Calculated properties

LiCuH in #123 by GGA-PBEsol => Debye temperature from elastic constants 441.2 K
Mg3ZnY2Si4 in #69 by PET-MAD-S 1.6 (machine-learned potential) => Debye temperature from elastic constants 423.7 K
Sn2GeSi5 in #6 by GGA-PBEsol => Debye temperature from elastic constants 371.8 K
Rb2NbSeBrCl4 in #107 by PET-MAD-S 1.6 (machine-learned potential) => Debye temperature from elastic constants 150.7 K
Ag2SnS2Te in #36 by SevenNet-0+D3(BJ) (machine-learned potential) => Debye temperature from elastic constants 100.6 K
ScGa2N3 in Imm2 by GGA-PBEsol => Debye temperature from elastic constants 507.2 K
GeO2 in #33 by r2SCAN meta-GGA => Debye temperature from elastic constants 308.3 K [experiment: GeO2 (amorphous): Debye temperature = 307 K (from elastic constants, sound velocities)]
SrCaPtAl in #160 by GGA-PBEsol => Debye temperature from elastic constants 138.3 K
Cd2Zn5S4Se3 in #160 by GGA-PBEsol => Debye temperature from elastic constants 269.0 K
BeCd3Se4 in I-42m by GGA-PBEsol => Debye temperature from elastic constants 223.6 K
HfZrO4 in P2/c by r2SCAN meta-GGA => Debye temperature from elastic constants 369.6 K
PbAgO2 in P4/mmm by HSE06 hybrid DFT => Debye temperature from elastic constants 281.8 K